Task: estimate the PET-OMat-S (machine-learned potential) result for Sn2Pd13 [P-1, triclinic].
Answer: shear modulus (VRH average) 40.34 GPa, VRH-averaged elastic modulus E 111.2 GPa, Poisson's ratio ν_H in the Hill approximation 0.379, polycrystalline P-wave velocity 4.273 km s⁻¹, polycrystalline shear wave velocity 1.889 km s⁻¹ and Debye temperature from elastic constants 252.6 K

Q: What does DFT-LDA give for Ag incorporated on the Ca sublattice (AgCa) in infinite-layer CuCaO2 (1 of 8 replaced) (remark: doubtful: it includes the strain energy of another functional's geometry)?
A: The energy of substitution is 6.99 eV.

Task: estimate the r²SCAN+rVV10 result for Ni4Cu4AlIn5 [Amm2] (remark: doubtful: it includes the strain energy of another functional's geometry).
Answer: Ni2Cu2Al3–Ni2Cu2In3 mixing energy (I4mm endmembers as reference) 22.79 meV per atom

Q: What does DFT (PBEsol) give for Cu6Pt [R-3, rhombohedral]?
A: The incompressibility is 184 GPa.